Calculations on the band of the symmetric C-H stretch of CH3 bonded to Si (3 modes per cell) at the reacting site after the step Si-H* + SiMe3Cl → Si-SiMe3* + HCl on H-terminated Si(100)-(2×1) (one H per dimer atom) (cell area 1.2 nm²) with DFT-PBEsol (remark: the product may have lower forms) yield an intensity-weighted mean harmonic frequency of 2941 cm⁻¹.
With DFT-PBEsol, we obtain for the band of the O-H stretch of hydrogen-bonded OH bonded to Si (one mode per cell) at the reacting site before the step O-H* + Si(nPr)(OMe)3 → O-Si(nPr)(OMe)2* + MeOH on amorphous SiO2 with 4.1 OH per nm² (1.5 nm² cell) (remark: such values missed their lab check in r2SCAN+rVV10; one small patch, and a learned potential made the glass) a harmonic vibrational wavenumber ν̃ of 3359 cm⁻¹.